Simulation summary

VNi₇ [No. 225], Cr replacing vanadium (Cr_{V}), substitution level 1/4
functional: PBEsol
average DOS within approximately ±0.4 eV of the Fermi level: 1.485 states/eV per atom
spin polarization ratio near the Fermi energy: -11.61 %
net spin magnetisation per cell: 7.96 Bohr magnetons
highest spin magnetic moment among all atomic sites: 1.854 Bohr magnetons

Y₂Au₃Al₄Sn [No. 115], neutral Al vacancy (V_{Al}) (site 1 of 3), 40-atom host supercell
functional: PBEsol
average DOS within approximately ±0.4 eV of the Fermi level: 0.384 states/eV per atom

C15 GdNi₂, Lu replacing Gd (Lu_{Gd}), substitution level 1/8
functional: TM
remark: doubtful
average DOS within approximately ±0.4 eV of the Fermi level: 0.662 states/eV per atom
spin polarization ratio near the Fermi energy: 1.26 %
net spin magnetisation per cell: 7.013 Bohr magnetons
highest spin magnetic moment among all atomic sites: 6.783 Bohr magnetons

BaSrZn₂ [No. 160], Eu replacing Ba (Eu_{Ba}), substitution level 1/7
functional: r²SCAN
remark: doubtful: the cells may be in different spin or electronic states, so their differences needn't come from the stated change
average DOS within approximately ±0.4 eV of the Fermi level: 0.857 states/eV per atom
spin polarization ratio near the Fermi energy: 11.06 %
net spin magnetisation per cell: 7.659 Bohr magnetons

rock-salt HfN [No. 225], Ce replacing Hf (Ce_{Hf}), substitution level 1/16
functional: PBEsol+SOC
average DOS within approximately ±0.4 eV of the Fermi level: 0.341 states/eV per atom

Ti₃C₂Si [No. 194]
functional: HSE06
average DOS within approximately ±0.4 eV of the Fermi level: 0.253 states/eV per atom

Ba₃FeBi₂O₉ [No. 164], neutral O vacancy (V_{O}) (next to 1 Fe), 30-atom host supercell
functional: MS0
average DOS within approximately ±0.4 eV of the Fermi level: 0.079 states/eV per atom
spin polarization ratio near the Fermi energy: 11.35 %
net spin magnetisation per cell: 5.956 Bohr magnetons
highest spin magnetic moment among all atomic sites: 3.203 Bohr magnetons

W2MoN3 [P1], neutral Mo vacancy, 36-atom cell
functional: PBEsol
average DOS within approximately ±0.4 eV of the Fermi level: 0.443 states/eV per atom